orthorhombic CsCa2TaO5 (No. 71), constrained to the RbCa2TaO5 lattice
functional: DFT-PBEsol
static relative permittivity: 22.0

LaLuCu2O2Se2 (P4mm), -0.8% uniaxial strain along [100]
functional: r²SCAN+D4
static relative permittivity: 19.5